With r²SCAN, we obtain for Y2Pd3Hg5Te2 in Amm2 a ΔEf of -0.63 eV/atom.

With HSE, we obtain for O4 Ti1 V2 in Fd-3m a ΔEf of -2.85 eV/atom.

Calculations on Ca2 Li4 Mg1 N6 Si2 in C2/m with r²SCAN yield a ΔEf of -1.14 eV/atom.

With r²SCAN, we obtain for C8 Sc3 Ti13 in P-3m1 a ΔEf of -0.70 eV/atom.

Calculations on Ba2 Ca1 O6 Pd3 in Fmmm with r2SCAN+rVV10 yield a ΔEf of -1.93 eV/atom.

Calculations on Ca2 Ir2 Sn1 in C2/c with r²SCAN yield a ΔEf of -0.65 eV/atom.

With r²SCAN, we obtain for Al1 Ge1 La1 O6 Sr1 in F-43m a ΔEf of -3.04 eV/atom.

Calculations on Ge1 Pb1 Sn2 Te4 in R3m with r2SCAN+rVV10 yield a ΔEf of -0.26 eV/atom.

Calculations on Ge3 O12 Te2 in P-6 with HSE yield a ΔEf of -1.18 eV/atom.

Calculations on chalcopyrite BeSnAs2 with r²SCAN yield a ΔEf of -0.25 eV/atom.

Calculations on Be3 Eu1 O4 in P-62c with r²SCAN yield a ΔEf of -2.97 eV/atom.

With r2SCAN+rVV10, we obtain for Se4 Te1 in Cc a ΔEf of 0.11 eV/atom.

With r²SCAN, we obtain for TaMo7Ge4Si12 in P4/mmm a ΔEf of -0.37 eV/atom.

Calculations on ordered CuIn0.5Ga2.5As2S2 in P-4m2 with r²SCAN yield a ΔEf of -0.55 eV/atom.

With GGA-PBEsol, we obtain for Al3 Ga5 Ge1 O14 in P1 a ΔEf of -2.26 eV/atom.

With r²SCAN, we obtain for C1 La47 Ni15 Zn1 in Cm a ΔEf of -0.15 eV/atom.

With r²SCAN, we obtain for Al1 Ge1 Ni4 Si2 in P1 a ΔEf of -0.40 eV/atom.

With r2SCAN+rVV10, we obtain for HgAl2SiAs4 in I212121 a ΔEf of -0.30 eV/atom.

Calculations on WNiP2 in P63/mmc with r²SCAN yield a ΔEf of -0.51 eV/atom.

With r2SCAN+rVV10, we obtain for Ba1 Pt1 Ra1 in R3m a ΔEf of -0.63 eV/atom.

With r²SCAN, we obtain for ordered Ta0.5Nb0.5 in P42/mmc a ΔEf of 0.07 eV/atom.

Calculations on CsSc3Te5 in C2/m with r²SCAN yield a ΔEf of -1.48 eV/atom.

Calculations on La9In3C2 in P-3m1 with r2SCAN+rVV10 yield a ΔEf of -0.48 eV/atom.

Calculations on O48 Sn15 Te1 Ti8 in Cm with HSE yield a ΔEf of -2.10 eV/atom.

Calculations on O5 Pb2 U1 in P2/c with HSE06+D3 yield a ΔEf of -2.14 eV/atom.

With r2SCAN+rVV10, we obtain for Co2 Sb1 Te1 in P-6m2 a ΔEf of -0.03 eV/atom.

Calculations on NaSr4SiS4 in I-4 with r²SCAN yield a ΔEf of -1.93 eV/atom.

Calculations on Ni5 Pt1 Zn2 in I4/mmm with BEEF-vdW yield a ΔEf of -0.16 eV/atom.

With r2SCAN+rVV10, we obtain for Cs1 Ge2 Sc2 in I4/mmm a ΔEf of -0.35 eV/atom.

Calculations on O6 Pd1 V2 in P-1 with r2SCAN+U+rVV10 yield a ΔEf of -1.82 eV/atom.

With r²SCAN, we obtain for Hf15 O32 Pb1 in P1 a ΔEf of -3.62 eV/atom.

Calculations on Al1 Co2 La1 in Pmma with r²SCAN yield a ΔEf of -0.21 eV/atom.